r²SCAN predicts that AgAu4Sn (C2/m) has an interband ε_2 at 3 eV of 6.6 and an interband ε_2 at 5 eV of 5.0. r²SCAN predicts that Mg4Pd5Y (P4/mmm, no. 123) has an interband ε_2 at 0.5 eV of 80, an interband ε_2 at 0.75 eV of 46, an interband ε_2 at 1 eV of 23, an interband ε_2 at 1.25 eV of 13, an interband ε_2 at 1.5 eV of 10 and an interband ε_2 at 2 eV of 9.4. r²SCAN predicts that AuCuSr2 (P21/m, no. 11) has an interband ε_2 at 0.5 eV of 19, an interband ε_2 at 0.75 eV of 36, an interband ε_2 at 1 eV of 28, an interband ε_2 at 1.25 eV of 15, an interband ε_2 at 1.5 eV of 12 and an interband ε_2 at 2 eV of 12. r²SCAN predicts that CoPt3 (C2/m, no. 12) has an interband ε_2 at 3 eV of 13 and an interband ε_2 at 5 eV of 5.4. r²SCAN predicts that CaMg2Ag4Zn (R-3m) has an interband ε_2 at 0.5 eV of 93, an interband ε_2 at 0.75 eV of 49, an interband ε_2 at 1 eV of 28, an interband ε_2 at 1.25 eV of 17, an interband ε_2 at 1.5 eV of 13 and an interband ε_2 at 2 eV of 9.2. r²SCAN gives Ta3WZr2 (R-3m, no. 166) an interband ε_2 at 0.5 eV of 92, an interband ε_2 at 0.75 eV of 59, an interband ε_2 at 1 eV of 35, an interband ε_2 at 1.25 eV of 31, an interband ε_2 at 1.5 eV of 25 and an interband ε_2 at 2 eV of 26. r²SCAN gives NiSiTi4 (P4/mcc, no. 124) an interband ε_2 at 0.5 eV of 79, an interband ε_2 at 0.75 eV of 51, an interband ε_2 at 1 eV of 46, an interband ε_2 at 1.25 eV of 31, an interband ε_2 at 1.5 eV of 26 and an interband ε_2 at 2 eV of 20. r²SCAN gives Ca2Ni3CuSb4 (P-4m2) an interband ε_2 at 0.5 eV of 61, an interband ε_2 at 0.75 eV of 38, an interband ε_2 at 1 eV of 25, an interband ε_2 at 1.25 eV of 15, an interband ε_2 at 1.5 eV of 10 and an interband ε_2 at 2 eV of 7.0. r²SCAN gives B2 MgTl an interband ε_2 at 3 eV of 11 and an interband ε_2 at 5 eV of 1.4. r²SCAN predicts that Cu7Sc3Zn2 (R-3m, no. 166) has an interband ε_2 at 3 eV of 9.8 and an interband ε_2 at 5 eV of 6.1. r2SCAN+rVV10 gives Ag3AuBa2Bi4 (P-4m2, no. 115) an interband ε_2 at 0.5 eV of 34, an interband ε_2 at 0.75 eV of 27, an interband ε_2 at 1 eV of 16, an interband ε_2 at 1.25 eV of 14, an interband ε_2 at 1.5 eV of 10 and an interband ε_2 at 2 eV of 16. r²SCAN gives Ni2YZr (P21/m, no. 11) an interband ε_2 at 3 eV of 15 and an interband ε_2 at 5 eV of 8.3. r2SCAN+rVV10 gives CuNaScTe3 (P21/m, no. 11) an interband ε_2 at 3 eV of 4.4 and an interband ε_2 at 5 eV of 8.0. r²SCAN gives Ti4TaCo5 (P4/mmm) an interband ε_2 at 3 eV of 27 and an interband ε_2 at 5 eV of 10. r²SCAN predicts that Ga2Si5Y4 (P2/m, no. 10) has an interband ε_2 at 3 eV of 16 and an interband ε_2 at 5 eV of 8.9. r²SCAN gives CaNi2Si (Cmcm) an interband ε_2 at 3 eV of 7.1 and an interband ε_2 at 5 eV of 3.7. r²SCAN gives AsCa2Cu4P3 (P-4m2, no. 115) an interband ε_2 at 3 eV of 14 and an interband ε_2 at 5 eV of 7.9. r²SCAN predicts that Al4Ni2Sc5 (Pbam, no. 55) has an interband ε_2 at 3 eV of 14 and an interband ε_2 at 5 eV of 7.7. r²SCAN predicts that Ca3Pt9SiB2 (P-3m1) has an interband ε_2 at 0.5 eV of 38, an interband ε_2 at 0.75 eV of 22, an interband ε_2 at 1 eV of 25, an interband ε_2 at 1.25 eV of 25, an interband ε_2 at 1.5 eV of 25 and an interband ε_2 at 2 eV of 27. r²SCAN gives GaMn2Pd4Sn (R-3m, no. 166) an interband ε_2 at 0.5 eV of 92, an interband ε_2 at 0.75 eV of 31, an interband ε_2 at 1 eV of 17, an interband ε_2 at 1.25 eV of 8.8, an interband ε_2 at 1.5 eV of 8.3 and an interband ε_2 at 2 eV of 7.5. r²SCAN gives Au2InLu2 (P4/mbm, no. 127) an interband ε_2 at 3 eV of 13 and an interband ε_2 at 5 eV of 5.1. r²SCAN gives Ca2Mg3Pt2Sn (Cm, no. 8) an interband ε_2 at 3 eV of 9.5 and an interband ε_2 at 5 eV of 3.6. r²SCAN gives Al4Ge2Mg3 (P-62m, no. 189) an interband ε_2 at 0.5 eV of 50, an interband ε_2 at 0.75 eV of 19, an interband ε_2 at 1 eV of 18, an interband ε_2 at 1.25 eV of 32, an interband ε_2 at 1.5 eV of 39 and an interband ε_2 at 2 eV of 44. r²SCAN gives Zr3Ir4Ge2Si2 (Immm) an interband ε_2 at 0.5 eV of 41, an interband ε_2 at 0.75 eV of 21, an interband ε_2 at 1 eV of 15, an interband ε_2 at 1.25 eV of 18, an interband ε_2 at 1.5 eV of 22 and an interband ε_2 at 2 eV of 19. r²SCAN predicts that Cu2GeMn (P4/mmm, no. 123) has an interband ε_2 at 3 eV of 15 and an interband ε_2 at 5 eV of 9.4. r²SCAN gives InPt5 (Cmmm, no. 65) an interband ε_2 at 0.5 eV of 98, an interband ε_2 at 0.75 eV of 69, an interband ε_2 at 1 eV of 50, an interband ε_2 at 1.25 eV of 41, an interband ε_2 at 1.5 eV of 40 and an interband ε_2 at 2 eV of 27. r²SCAN gives Ag5AuPd6 (C2/m, no. 12) an interband ε_2 at 0.5 eV of 27, an interband ε_2 at 0.75 eV of 26, an interband ε_2 at 1 eV of 25, an interband ε_2 at 1.25 eV of 22, an interband ε_2 at 1.5 eV of 19 and an interband ε_2 at 2 eV of 15. r²SCAN predicts that Mg2ZrPd (Cmcm) has an interband ε_2 at 0.5 eV of 66, an interband ε_2 at 0.75 eV of 43, an interband ε_2 at 1 eV of 41, an interband ε_2 at 1.25 eV of 39, an interband ε_2 at 1.5 eV of 33 and an interband ε_2 at 2 eV of 18. r2SCAN+rVV10 predicts that Ag2Br6Rb (C2/m, no. 12) has an interband ε_2 at 3 eV of 0.54 and an interband ε_2 at 5 eV of 1.2. r²SCAN gives YbMnSi (Pnma) an interband ε_2 at 0.5 eV of 48, an interband ε_2 at 0.75 eV of 25, an interband ε_2 at 1 eV of 19, an interband ε_2 at 1.25 eV of 16, an interband ε_2 at 1.5 eV of 18 and an interband ε_2 at 2 eV of 20. r²SCAN gives BaSi2Zn2 (I4/mmm, no. 139) an interband ε_2 at 3 eV of 21 and an interband ε_2 at 5 eV of 6.5. r²SCAN predicts that HfNi6Ta (P-6m2, no. 187) has an interband ε_2 at 0.5 eV of 17, an interband ε_2 at 0.75 eV of 24, an interband ε_2 at 1 eV of 20, an interband ε_2 at 1.25 eV of 38, an interband ε_2 at 1.5 eV of 42 and an interband ε_2 at 2 eV of 32.